DFT results

AlPbIO₆ (0001) in P312, #149 was studied in r²SCAN+rVV10, where its surface formation energy equals 0.60 J/m2. The (101̄) face of yttrium iron gallium oxide (Y₂FeGaO₆) in P2₁/c, #14 was studied in r²SCAN+U, where its surface formation energy equals 1.52 J/m2. HgAg₂SiSeS₃ (010) in Cm, #8 was studied in r2SCAN, where its surface formation energy equals 0.34 J/m2. The (100) surface of Ge2Se3 in P21/c was studied in r²SCAN+rVV10, where its surface formation energy equals 0.13 J/m2. The (100) face of indium bismuth phosphide (In₄BiP₃) in Amm2, #38 was studied in r²SCAN+rVV10, where its surface formation energy equals 0.59 J/m2. Sc₂GeS (100) in I4₁/amd, #141 was studied in r2SCAN, where its surface formation energy equals 0.78 J/m2. CBr₃F (110) in Pnma, #62 was studied in r²SCAN+rVV10, where its surface formation energy equals 0.11 J/m2. The (102̄) face of indium tantalum oxide (InTa₃O₉) in P2₁/m, #11 was studied in r²SCAN+rVV10, where its surface formation energy equals 1.05 J/m2. Ga₂ZnGeN₄ (010) in Pmn2₁, #31 was studied in r²SCAN+rVV10, where its surface formation energy equals 2.04 J/m2. Within r²SCAN+rVV10, the (10-14) surface of ZrSnSe4 in P-3m1 is found to have a surface formation energy of 0.49 J/m2. Within r2SCAN, the (010) face of VO₂(B) in C2/m, #12 is found to have a surface formation energy of 0.83 J/m2. The (081) surface of Ta5B6 in Cmmm was studied in r2SCAN, where its surface formation energy equals 3.20 J/m2. The (201) face of samarium cobalt germanide (SmCoGe) in Pnma, #62 was studied in r2SCAN, where its surface formation energy equals 1.32 J/m2. Within r2SCAN, the (001) surface of MnFe2Co4Ge in I4/mmm is found to have a surface formation energy of 2.20 J/m2. The (011̄2) face of nickel hafnium fluoride (NiHfF₆) in Fm3̄m, #225 was studied in r2SCAN, where its surface formation energy equals 0.47 J/m2. The (010) surface of Sr2Zn3 in Cmcm was studied in r2SCAN, where its surface formation energy equals 0.36 J/m2.